Simulation summary

According to LAK ΔSCF on r2SCAN geometries, an O atom (neighbours Ga at 1.83 Å (which has 5 O), Ga at 1.92 Å (5 O), Ga at 1.93 Å (5 O); 2.35 Å from the defect) at interstitial H (charge -1; as H on metal; nearest metals Ga at 1.6 Å, Ga at 2.0 Å, Ga at 2.7 Å, Ga at 2.9 Å and Ga at 2.9 Å) in amorphous Ga2O3 (remark: not checked against measurements; a learned potential made the glass; usually not the lowest form at this charge; without the cell's charged background, about 0.2 eV higher per unit of positive charge) has a core-electron binding energy shift ΔCEBE of O 1s from the O mean in the defect-free film of -0.73 eV.
According to rev-vdW-DF2 on r2SCAN+rVV10 geometries, isolated Nb atom on substrate-free 1H-MoTe2 single layer with a through-thickness Te divacancy, one Te atom missing from each face at the same lateral site (remark: the same calculation in r2SCAN+rVV10 missed its lab check) has an E_bind at the most favourable binding site, free-atom reference, positive when bound of 6.28 eV, a saddle-point energy for passing through, measured from the free-atom limit of -5.39 eV, a most favorable site energy, adatom on the perfect sheet as reference of -3.88 eV and an energy relative to an adatom on the pristine sheet at the transition state for passing through of -3.00 eV.
At the HSE06 (partly with r2SCAN force constants) + T-matrix and Boltzmann transport level, an Au atom occupying an In lattice site in c-In2O3 (In site with S6 symmetry, neutral charge state, defect concentration 1 × 10²⁰ cm⁻³) (remark: the same calculation in r2SCAN missed its lab check) shows a κ_lat at room temperature with the defects modeled as pure mass disorder of 11.8 W/m-K and a lattice thermal conductivity κL at room temperature including only the force-constant perturbation of the defect of 12.0 W/m-K.
According to LAK on r2SCAN geometries, an O atom (bonded to 3 In and 1 Ga at 2.12 to 2.34 Å) in amorphous In-Ga mixed oxide with a molar In-to-Ga ratio of 2:1 (defect-free, melt-quenched sample 3) (remark: such values missed their lab check; a learned potential made the glass) has a ¹⁷O quadrupole coupling C_Q (eQV_zz/h) of -1.15 MHz.
According to LAK on r2SCAN geometries, an O atom (neighbours Ga at 1.82 Å (which has 4 O), Ga at 1.91 Å (4 O), Zn at 1.99 Å (4 O); 3.55 Å from the defect) at interstitial H (charge -1; as H on metal; nearest metals Ga at 1.7 Å, In at 1.9 Å, Zn at 2.8 Å, Zn at 2.9 Å and Zn at 3.2 Å) in a-InGaZnO (In:Ga:Zn = 1:1:2) (remark: such values missed their lab check; a learned potential made the glass; usually not the lowest form at this charge) has a ¹⁷O quadrupole coupling C_Q (eQV_zz/h) of 4.36 MHz and an electric field gradient asymmetry parameter of 0.54.
At the LAK on r2SCAN geometries level, a Zn atom (bonded to 4 O at 1.92 to 2.07 Å) in amorphous In-Zn mixed oxide with a molar In-to-Zn ratio of 1:3 (defect-free, melt-quenched sample 6) (remark: such values missed their lab check; a learned potential made the glass) shows a nuclear quadrupole coupling constant C_Q of ⁶⁷Zn of -22.8 MHz.
According to HSE06 on r2SCAN geometries, an H atom (neighbours Ga at 1.56 Å (which has 3 O); nearest O at 2.35 and 2.59 Å) at interstitial H (charge -1; as H on metal; nearest metals Ga at 1.6 Å, Ga at 2.6 Å, Ga at 2.7 Å, Ga at 2.8 Å and Zn at 2.9 Å) in amorphous Ga-Zn mixed oxide with a molar Ga-to-Zn ratio of 5:1 (remark: such values missed their lab check, which had only other elements; a learned potential made the glass; usually not the lowest form at this charge) has a nuclear quadrupole coupling constant C_Q of ²H of 0.072 MHz and an electric field gradient asymmetry parameter of 0.07.
At the HSE06 level, Fe on Ga's site next to P on N's site in wurtzite GaN in P63mc (in its lowest form at each charge) (remark: not checked against measurements) shows a relaxation volume in charge state +1 with the Fermi level at the valence band maximum of 13.2 Å^3, a defect relaxation volume in charge state +1 at EF = E_CBM of 19.3 Å^3, a dΔE_f/dε for (001) in-plane biaxial strain (positive in tension), q = +1, εF = 0 at the VBM of -371 meV/% and a rate of change of formation energy with axial tensile strain, stress applied along [100] only, charge +1, electron chemical potential at the valence band maximum of -126 meV/%.
According to optB88-vdW//rev-vdW-DF2, the dissociation of adsorbed Si3H8 into adsorbed SiH3SiH2 and SiH3 on Si-terminated CoSi2(111) with 9.0 preadsorbed Cl atoms per nm² (surface cell area 1.12 nm²) (remark: not checked against measurements; the surface itself rearranges; the layer rearranges into a higher form than its reference, and a lower one may exist; an adsorbed state may be short-lived; may include a further rebuilding of the surface) has a surface reaction energy ΔE, each adsorbate in its own cell of 1.83 eV.
At the binary-encounter-Bethe (BEB) theory on G0W0 levels//ωB97X-D3(BJ) level, gaseous CHF2OCH3 (name: difluoromethyl methyl ether) (remark: not checked against measurements) shows a peak position of the electron-impact ionization cross section of 100 eV.
According to RPBE on rescaled r2SCAN geometries, a substrate-free layer, 0.69 nm thick, parallel to the (111) plane of AuAl2 intermetallic in Fm-3m, cubic (6 atomic layers, Al termination top and bottom, bulk-truncated d12(Al–Au) = 0.87 Å) (remark: not checked against measurements) has a per-atom excess energy E_exc vs. bulk (0 K) of 0.305 eV/atom and an excess energy per unit nominal surface area at 0 K of 0.91 J/m^2.
At the r2SCAN with a full core hole level, an O atom (of a hydroxyl; neighbours Ga at 1.87 Å (which has 4 O), Ga at 1.88 Å (4 O); H at 1.014 Å; 1.01 Å from the defect) at interstitial H (charge +1; as a hydroxyl; nearest metals Ga at 2.3 Å, Ga at 2.4 Å, Ga at 2.7 Å, Ga at 2.8 Å and In at 2.9 Å) in amorphous In-Ga mixed oxide with a molar In-to-Ga ratio of 1:1 (broadening of 1 eV, energy axis shifted so the ZnO peak matches experiment) (remark: not checked against measurements; a learned potential made the glass) shows an O K-edge peak absorption cross section (single peak) of 1.80 Mb.